* CuMg30CrO32 (P4/mmm): HSE06 hybrid DFT largest absolute integrated magnetization in any Cr atomic sphere 2.45 μ_B
* (O2)Zn2F5 (Cmmm): HSE06 hybrid DFT largest absolute integrated magnetization in any O atomic sphere 0.29 μ_B
* CsFe2P6O18 (C2/m): HSE06 hybrid DFT largest absolute integrated magnetization in any Fe atomic sphere 3.85 μ_B
* NiPa4O10 (P-1): HSE06 hybrid DFT largest absolute integrated magnetization in any Ni atomic sphere 1.02 μ_B, largest absolute integrated magnetization in any Pa atomic sphere 0.51 μ_B
* RbBa4F10 (I4/mmm): HSE06 hybrid DFT largest absolute integrated magnetization in any F atomic sphere 0.26 μ_B
* pyrochlore Dy2V2O7: HSE06 hybrid DFT (remark: 4f moments left out) largest absolute integrated magnetization in any V atomic sphere 0.83 μ_B
* AcMn2SnO6 (P1): HSE06 hybrid DFT largest absolute integrated magnetization in any Mn atomic sphere 4.11 μ_B
* Fe2GaO2(BO3) (Pbam): HSE06 hybrid DFT largest absolute integrated magnetization in any Fe atomic sphere 3.42 μ_B, largest absolute integrated magnetization in any O atomic sphere 0.10 μ_B
* Mn2FeF8 (I-42m): HSE06 hybrid DFT largest absolute integrated magnetization in any Fe atomic sphere 4.02 μ_B, largest absolute integrated magnetization in any Mn atomic sphere 3.78 μ_B
* Fe3Si2O8 (P2_1/c): HSE06 hybrid DFT largest absolute integrated magnetization in any Fe atomic sphere 4.03 μ_B, largest absolute integrated magnetization in any O atomic sphere 0.10 μ_B
* ZnFe2Cl8 (C2/m): HSE06 hybrid DFT largest absolute integrated magnetization in any Fe atomic sphere 3.89 μ_B, largest absolute integrated magnetization in any Cl atomic sphere 0.20 μ_B
* NiPS4 (P-1): HSE06 hybrid DFT largest absolute integrated magnetization in any Ni atomic sphere 0.93 μ_B
* TlCuBr2F (P4/mmm): HSE06 hybrid DFT largest absolute integrated magnetization in any Cu atomic sphere 0.75 μ_B
* KCo2PdCl8 (P-1): HSE06 hybrid DFT largest absolute integrated magnetization in any Co atomic sphere 2.55 μ_B, largest absolute integrated magnetization in any Pd atomic sphere 0.53 μ_B
* CoMn2V3(PO4)6 (P1): HSE06 hybrid DFT largest absolute integrated magnetization in any Mn atomic sphere 4.36 μ_B, largest absolute integrated magnetization in any Co atomic sphere 2.62 μ_B, largest absolute integrated magnetization in any V atomic sphere 0.82 μ_B
* SrCeTi2O6 (I-42m): HSE06 hybrid DFT largest absolute integrated magnetization in any Ce atomic sphere 0.94 μ_B, largest absolute integrated magnetization in any Ti atomic sphere 0.53 μ_B